Computed values

an N dangling bond (backed by three Ga) with S in place of the N near the interface of SiO2 on the polar faces of GaN (1.0 Å into the GaN from interface 2, the N face, (000-1), of GaN against SiO2) was studied in HSE (remark: one site in one model; the defect moves or rebonds away from this site), where its net magnetic moment (spin only) in charge state +2 equals 0.00 μ_B, its nearest-neighbour distance of the S atom (S–O), q = +2 equals 1.679 Å and its q_IAO(S), charge state +2 equals 0.41 e.

a Si vacancy near the interface of SiO2 on Si(001) under 1.5% biaxial tension (7.6 Å into the Si from interface 1, at a site bonded to 4 Si) was studied in HSE (remark: one site in one model), where its net magnetic moment (spin only) in charge state 0 equals 0.00 μ_B and its shortest distance between Si atoms on opposite sides of the vacancy, charge state 0 equals 2.87 Å.

a vacant O site near the interface of the Hf₀.₅Zr₀.₅O₂/SiO₂ stack on the (001) face of Si (2.6 Å into the amorphous SiO2 from interface 3, the second interface of SiO2 with Hf0.5Zr0.5O2, at a site bonded to 1 Hf + 1 Si) was studied in HSE (remark: one site in one model), where its net magnetic moment (spin only) in charge state 0 equals 0.00 μ_B and its d_min(Si-Hf) across the vacancy, q = 0 equals 3.09 Å.

Within HSE, a C dangling bond (backed by three Si, a C adatom on the hollow site) near the interface of SiO2 on the polar faces of 4H-SiC (model 3) (0.4 Å into the amorphous SiO2 from interface 1, the Si face, (0001), of 4H-SiC against SiO2) (remark: one site in one model) is found to have a net magnetic moment (spin only) in charge state -1 of 0.00 μ_B, a nearest-neighbour distance of the C atom (C–Si), q = -1 of 1.877 Å and a q_IAO(C), charge state -1 of -1.00 e.

Within HSE, Mn substituting for Mo adjacent to V_Se in free-standing monolayer 2H-MoSe₂ (remark: may be a broken-symmetry spin state; such sites, shapes and spins missed their lab check) is found to have a net magnetic moment from spin at q = +1 of 2 μ_B, a net magnetic moment from spin at q = -1 of 2 μ_B and a net magnetic moment from spin at q = -2 of 3 μ_B.

Within HSE, a gallium dangling bond back-bonded to three arsenic atoms near the interface of HfO₂ with the (110) surface of GaAs (0.9 Å into the GaAs from interface 2, the lower (110) face of GaAs against HfO2) (remark: one site in one model) is found to have a net magnetic moment (spin only) in charge state -1 of 0.00 μ_B, a nearest-neighbour distance of the Ga atom (Ga–As), q = -1 of 2.615 Å and a q_IAO(Ga), charge state -1 of -0.18 e.

a silicon vacancy near the interface between SiO₂ and Si₀.₇₅Ge₀.₂₅(001) strained to the Si lattice (3.3 Å into the Si0.75Ge0.25 from interface 2, at a site bonded to 1 Ge + 3 Si) was studied in HSE (remark: one site in one model), where its net magnetic moment (spin only) in charge state 0 equals 0.00 μ_B and its shortest distance between Si atoms on opposite sides of the vacancy, charge state 0 equals 2.61 Å.

Within HSE, an O vacancy with added NH near the interface of amorphous HfO2 on amorphous InGaZn4O7 (0.6 Å into the amorphous InGaZn4O7 from interface 1) (remark: one site in one model; the passivant doesn't stay bonded at the defect) is found to have a net magnetic moment (spin only) in charge state +2 of 0.00 μ_B.